beta′-MgAg by DFT-PBEsol -> length of lattice vector a 3.282 Å, density 6.207 g/cm3, mean NN distance 2.843 Å, average distance between Ag and its 8 nearest neighbours 2.843 Å [experimental value: a = 3.32 Å (B2), density = 6.042 g/cm³ (single crystal, 298 K)]